compound; space group; case; experiment; functional; remark; result
Y2Ag2Se3S; Cm; at 2 GPa; -; r2SCAN; -; "lowest optical-branch frequency at the BZ center (negative for an imaginary mode) 48.78 cm^-1; one-third of the trace of the high-frequency dielectric tensor 7.014; directionally averaged long-wavelength refractive index 2.648"
orthorhombic distrontium cuprate; #71; +2.4% (001) biaxial strain, out-of-plane dimension fixed; -; PBEsol; -; lowest optical-branch frequency at the BZ center (negative for an imaginary mode) 112.0 cm^-1
TaMo2N3; Amm2; -; -; PBEsol; -; "lowest optical-branch frequency at the BZ center (negative for an imaginary mode) 109.2 cm^-1; electron-phonon coupling constant λ 1.021; electronic mean free path at T = 300 K 2.661 nm"
zinc silicate phase III; -; (010) in-plane biaxial strain of -1%; unstrained Zn2SiO4 (willemite, R-3): refractive index 1.69 (at 589 nm, single value); r2SCAN; -; "lowest optical-branch frequency at the BZ center (negative for an imaginary mode) 67.84 cm^-1; one-third of the trace of the high-frequency dielectric tensor 3.011; directionally averaged long-wavelength refractive index 1.735"
Ga5P4As; R3m; -; -; PBEsol; -; lowest optical-branch frequency at the BZ center (negative for an imaginary mode) 50.93 cm^-1
wurtzite ZnO; P63mc; -2.4% biaxial strain in the (10-10) plane; -; LDA; -; lowest optical-branch frequency at the BZ center (negative for an imaginary mode) 79.44 cm^-1
monoclinic ordered AgGaS1.5Te0.5; #5; (001) in-plane biaxial strain of -1.5%; -; PBEsol; -; lowest optical-branch frequency at the BZ center (negative for an imaginary mode) 12.98 cm^-1
tetragonal MgAlIn2; #119; (001) in-plane biaxial strain of -3%; -; HSE06; -; lowest optical-branch frequency at the BZ center (negative for an imaginary mode) 84.42 cm^-1
Li2TeF6; P-31m; -; -; HSE06; doubtful; lowest optical-branch frequency at the BZ center (negative for an imaginary mode) -112.0 cm^-1
AgAuN4Te2; P-1; +0.75% uniaxial strain along [010]; -; r²SCAN+D3(BJ); -; lowest optical-branch frequency at the BZ center (negative for an imaginary mode) 38.64 cm^-1
tetragonal Ba2TaO4; #139; under an applied pressure of 2 GPa; -; SevenNet-0 (machine-learned potential); -; lowest optical-branch frequency at the BZ center (negative for an imaginary mode) 79.35 cm^-1
BaSrPdAg; Amm2; +2% biaxial strain in the (001) plane; -; r2SCAN; -; lowest optical-branch frequency at the BZ center (negative for an imaginary mode) 58.76 cm^-1
Ga2Al2N3Sb; Cmm2; -; -; PBEsol; -; lowest optical-branch frequency at the BZ center (negative for an imaginary mode) 94.71 cm^-1
tetragonal CaRu2GeAs; #107; -; -; PET-OMat-S (machine-learned potential); -; lowest optical-branch frequency at the BZ center (negative for an imaginary mode) 132.7 cm^-1
Fe5Ni; P4/mmm; +1.5% uniaxial strain along [001]; -; r2SCAN; not the ground state; lowest optical-branch frequency at the BZ center (negative for an imaginary mode) 78.43 cm^-1
trigonal CdSbAs; #156; -; -; PBEsol; -; lowest optical-branch frequency at the BZ center (negative for an imaginary mode) 94.44 cm^-1
trigonal K3ClBr2; #164; -; -; HSE06; -; lowest optical-branch frequency at the BZ center (negative for an imaginary mode) 53.81 cm^-1
rhombohedral GST124; #160; +3% strain along the [11-20] axis, no transverse cell relaxation; -; r²SCAN+rVV10; -; lowest optical-branch frequency at the BZ center (negative for an imaginary mode) 31.50 cm^-1
orthorhombic ordered In0.25Ga0.75N; #25; -; -; SevenNet-0 (machine-learned potential); -; lowest optical-branch frequency at the BZ center (negative for an imaginary mode) 107.7 cm^-1
orthorhombic GeSiC; #44; -; -; PET-OMat-S (machine-learned potential); -; lowest optical-branch frequency at the BZ center (negative for an imaginary mode) 131.0 cm^-1
rhombohedral Co3Ag3O4; #166; -; -; PBEsol; "not the ground state; doubtful"; lowest optical-branch frequency at the BZ center (negative for an imaginary mode) -90.50 cm^-1
orthorhombic Cu2SiS3; #36; +1% strain applied along the [100] axis; -; PBEsol; -; "lowest optical-branch frequency at the BZ center (negative for an imaginary mode) 66.74 cm^-1; one-third of the trace of the high-frequency dielectric tensor 9.125; directionally averaged long-wavelength refractive index 3.021"
orthorhombic Al6P5As; #21; -; -; GFN1-xTB (tight binding); -; lowest optical-branch frequency at the BZ center (negative for an imaginary mode) 93.84 cm^-1
Zr2N2Se; P63/mmc; +1% biaxial strain in the (0001) plane, other dimensions held; -; PBEsol; -; lowest optical-branch frequency at the BZ center (negative for an imaginary mode) 71.28 cm^-1
Au3Cu5; Cmmm; +2.4% biaxial strain in the (001) plane; -; HSE06; -; lowest optical-branch frequency at the BZ center (negative for an imaginary mode) 69.57 cm^-1
rhombohedral TlFeB2O6; #148; in the InFeB2O6 lattice; -; HSE06; -; lowest optical-branch frequency at the BZ center (negative for an imaginary mode) 145.2 cm^-1
Na2CdZn3AlGaSe8; P1; -; -; r2SCAN; -; lowest optical-branch frequency at the BZ center (negative for an imaginary mode) 42.96 cm^-1
tetragonal W3Cu2; #139; -; -; PET-OMat-S (machine-learned potential); -; lowest optical-branch frequency at the BZ center (negative for an imaginary mode) 100.2 cm^-1
hexagonal SrLiAs; #194; -; -; PBEsol; -; lowest optical-branch frequency at the BZ center (negative for an imaginary mode) 87.09 cm^-1
rhombohedral In6AlAs7; #160; -; -; PBEsol; -; "lowest optical-branch frequency at the BZ center (negative for an imaginary mode) 25.02 cm^-1; average lattice thermal conductivity at 300 K 14.65 W/m·K; basal-plane (⊥ c) lattice thermal conductivity at T = 300 K 16.04 W/m·K; c-axis lattice thermal conductivity at 300 K 11.88 W/m·K; direction-averaged lattice contribution to the thermal conductivity at 300 K with every element isotopically pure 14.67 W/m·K"
trigonal GaBP2; #156; +1% strain applied along the [1-100] axis; -; r2SCAN; -; "lowest optical-branch frequency at the BZ center (negative for an imaginary mode) 129.1 cm^-1; average lattice thermal conductivity at 300 K 51.13 W/m·K; basal-plane (⊥ c) lattice thermal conductivity at T = 300 K 52.97 W/m·K; c-axis lattice thermal conductivity at 300 K 47.44 W/m·K; direction-averaged lattice contribution to the thermal conductivity at 300 K with every element isotopically pure 54.92 W/m·K"
orthorhombic Pd5Ag3; #65; +1.6% strain along the [010] axis, no transverse cell relaxation; -; PBEsol; -; lowest optical-branch frequency at the BZ center (negative for an imaginary mode) 91.06 cm^-1